{"compound": "α-cristobalite SiO2(101) surface with 4.9 single silanol groups per nm²", "system": "C atom (in C16H36MgN4; bonded to 2 N and C; one of 2 alike) of reacted bis(N,N'-diisopropylacetamidinato)magnesium (turned into C16H36MgN4 (with H2 from the slab, on O)), 0.61 nm⁻² coverage", "method": "r2SCAN on r2SCAN+rVV10 geometries", "remark": "other products may be lower", "atoms-in-molecules (AIM) charge on C in the ground state [e]": 1.22, "final-state partial charge on C from Bader analysis, including the charge of the core hole [e]": -0.17, "Bader electrons gained by the adsorbate upon core-hole creation (overestimates the charge transfer)": 0.09, "initial-state C 1s CLS range over like atoms (max − min) [eV]": 0.25}
{"compound": "cubic BAs", "space_group": "F-43m", "system": "La on B's site, neutral, La relaxed off the site, 1e20 defects/cm³", "method": "r2SCAN + T-matrix and Boltzmann transport", "remark": "this method missed its lab check; rough, as an atom is too loosely held to be harmonic; its structure depends on the supercell's size", "relative reduction in κph (300 K) [%]": 95, "excess thermal resistivity at 300 K [m K/kW]": 13}
{"compound": "gas-phase reaction BCl2(NEtMe) → BCl2 + NEtMe", "method": "PBE0-D3(BJ)", "B-L bond length in the reactant (L = leaving ligand, bound through N) [Å]": 1.387, "total Wiberg-Mayer bond order to the dissociating ligand": 1.32, "relaxed force constant (1/compliance constant) of the scissile bond [N/m]": 669, "Q_Bader(L), L = leaving ligand, reactant geometry [e]": -0.67, "vertical electronic dissociation energy (unrelaxed fragments) [kJ/mol]": 541}
{"compound": "H interstitial in amorphous In-Ga-Zn-O (In:Ga:Zn = 2:1:1)", "system": "sample mean", "method": "HSE06 (relaxed in HSE06)", "remark": "a learned potential made the glass; not checked against measurements; the RPA puts such levels lower in energy; some of its traps are shallow in r2SCAN, and may ionise in a larger cell", "E_CBM − ε(+1/-1), each charge state in its own ground-state site [eV]": -0.63}
{"compound": "SiO2 on Si0.75Ge0.25(001) strained to Si", "system": "Si dangling bond (backed by two Si and one Ge, a centre of the Pb family) near the interface, 0.9 Å into the Si0.75Ge0.25 from interface 1, total charge 0, reaction: Si-H + H2O → Si-OH + H2", "method": "DFT-r2SCAN", "remark": "one path at one site in one model; an end point may not be fully relaxed; the reactants have a lower arrangement; only H's modes are counted; not checked against measurements", "change in forward barrier height due to zero-point energy, for hydrogen [eV]": -0.162, "zero-point energy contribution to the forward reaction barrier for deuterium [eV]": -0.115, "change in reverse barrier height due to zero-point energy, H case [eV]": -0.023, "ZPE(transition state) − ZPE(final state) for deuterium [eV]": -0.017, "reaction ZPE change, products minus reactants, with ¹H [eV]": -0.139, "reaction ZPE change, products minus reactants, with D [eV]": -0.098}
{"compound": "solid Ti(C4H10Se)2Cl4 (C4H10Se has SMILES CC[Se]CC)", "system": "P21/c molecular crystal with 4 formula units in the primitive unit cell", "method": "rev-vdW-DF2", "crystal density [g cm⁻³]": 1.833, "unique-axis length [Å]": 13.019}
{"compound": "β-Ga2O3 (C2/m) with Zr on 2.5% of the Ga sites (9.5×10²⁰ cm⁻³)", "system": "periodic array of neutral dopants, site beside 6 O, at the undoped r2SCAN lattice, no spin-orbit coupling", "method": "LAK on r2SCAN geometries", "remark": "not checked against measurements", "EF relative to the CB edge (undoped host, equal number of excess electrons, jellium countercharge) [eV]": 1.026}
{"compound": "otherwise H-covered Si(001)-2×1", "system": "band of the wag of SiH2 bonded to two Si (mixed with the bend of SiH bonded to Cl and two Si; one mode per cell) at the reacting site before the step Cl* + H* → HCl(g) (with both atoms from the first of two neighbouring top atoms that aren't dimerised (SiH-Cl and SiH-H); each site atom also has an outer H), 2.4 nm² cell", "method": "DFT-PBEsol", "remark": "not checked against measurements", "IR intensity per cell with the field normal to the surface [km/mol]": 0.0}